DFT results

When orthorhombic ZrAgZnSn (Pmmm) is calculated with BEEF-vdW, the near-Fermi-level density of states (DOS, window half-width ≈ 0.4 eV) is 0.374 states/eV per atom.
When an I$_\text{Te}$ center in tetragonal V$_{2}$Te (P4/nmm) (substituted fraction x = 1/8) is calculated with HSE06+D3(BJ), the near-Fermi-level density of states (DOS, window half-width ≈ 0.4 eV) is 0.556 states/eV per atom.
We ran HSE06 on a V$_\text{Zn}^{0}$ center in tetragonal Y$_{2}$CuZnAs$_{2}$O$_{2}$ (P-4m2) (cell size N$_{atoms}$ = 32) and found that its near-Fermi-level density of states (DOS, window half-width ≈ 0.4 eV) is 0.235 states/eV per atom.
When tetragonal In$_{2}$BSb$_{3}$ (I-4m2) is calculated with LDA, the near-Fermi-level density of states (DOS, window half-width ≈ 0.4 eV) is 0.155 states/eV per atom.
When orthorhombic TiNb$_{5}$Co$_{6}$ (Immm) is calculated with r2SCAN, the near-Fermi-level density of states (DOS, window half-width ≈ 0.4 eV) is 0.885 states/eV per atom.
We ran HSE06+D3(BJ) on an As$_\text{S}$ center (site 3 of 3) in monoclinic ordered SnS$_{0.75}$Se$_{0.75}$Te$_{0.5}$ (Pm) (substituted fraction x = 1/6) and found that its near-Fermi-level density of states (DOS, window half-width ≈ 0.4 eV) is 0.147 states/eV per atom.
We ran PBEsol on orthorhombic BaSrNiO$_{4}$ (Cmcm) and found that its near-Fermi-level density of states (DOS, window half-width ≈ 0.4 eV) is 0.928 states/eV per atom, its spin polarisation near the Fermi level is -20.59 %, its largest single-site spin moment (m$_{max}$) is 0.238 μ_B and its Ba$_{2}$NiO$_{4}$–Sr$_{2}$NiO$_{4}$ mixing energy (I4/mmm endmembers as reference) is 10.29 meV per atom.
When Sc substituting for Zr (site 1 of 2) in Hf4Zr3Ti (Pmn21) (1 in 12) is calculated with r²SCAN+SOC, the near-Fermi-level density of states (DOS, window half-width ≈ 0.4 eV) is 0.935 states/eV per atom.
When an Ag$_\text{Zr}$ center in tetragonal ZrNi$_{2}$Si$_{2}$ (I4/mmm) (substituted fraction x = 1/5) is calculated with AM05, the near-Fermi-level density of states (DOS, window half-width ≈ 0.4 eV) is 0.563 states/eV per atom.
When a P$_\text{C}$ center (site 2 of 6) in trigonal HfNb$_{7}$C$_{6}$Si$_{2}$ (P3m1) (4.17% P doping) is calculated with PBEsol, the near-Fermi-level density of states (DOS, window half-width ≈ 0.4 eV) is 0.401 states/eV per atom.
When a P$_\text{C}$ center (next to 6 Ta) in monoclinic Zr$_{2}$Ta$_{2}$MoC$_{5}$ (Cm) (substituted fraction x = 1/15) is calculated with PBEsol, the near-Fermi-level density of states (DOS, window half-width ≈ 0.4 eV) is 0.345 states/eV per atom.
We ran PBEsol on a N$_\text{O}$ center (site 1 of 2) in 9R-barium ruthenate (R-3m) (substituted fraction x = 1/18) and found that its near-Fermi-level density of states (DOS, window half-width ≈ 0.4 eV) is 0.520 states/eV per atom.
We ran HISS on an As$_\text{S}$ center in a sheet of TaS$_{2}$ (tantalum disulfide) (substituted fraction x = 1/24) (remark: doubtful: the cells may differ in a second way, such as a distortion that only some of them made, so their differences needn't come from the stated change) and found that its near-Fermi-level density of states (DOS, window half-width ≈ 0.4 eV) is 0.211 states/eV per atom.
When monoclinic MgYO$_{4}$ (Cm) is calculated with PBEsol (remark: doubtful: the average over energy may be far from the value at the Fermi level itself, and can even change the other way), the near-Fermi-level density of states (DOS, window half-width ≈ 0.4 eV) is 0.654 states/eV per atom.
When Fe3Al (Fm-3m) is measured, the ordered moment is 2.14 μB (D03, for Fe, the other Fe site, not Fe1). When Fe3Al (Fm-3m) is calculated with AM05, the near-Fermi-level density of states (DOS, window half-width ≈ 0.4 eV) is 1.014 states/eV per atom, the spin polarisation near the Fermi level is -37.32 % and the largest single-site spin moment (m$_{max}$) is 2.399 μ_B.
When tetragonal YRh$_{4}$Ge$_{2}$ (P4$_{2}$/mnm) is calculated with HSE12, the near-Fermi-level density of states (DOS, window half-width ≈ 0.4 eV) is 0.398 states/eV per atom.